Simulation summary

Compound; Functional; Remark; Breaking O-Si bond distance at the TS [Å]; Magnitude of the imaginary vibrational wavenumber at the saddle point, slab kept rigid [cm^-1]; net adsorbate charge at the transition state from Bader analysis [e]; ΔE_ZPE‡ for the forward reaction [eV]
the reaction SiHOCH(CH3)2* → CH3CH(CH3)O* + SiH* on Si/Ti-terminated Ti5Si3(0001); rev-vdW-DF2; "the program warned about an electronic state; the barrier may be too low, as DFT didn't follow the whole path"; 2.46; 158; -1.02; -0.04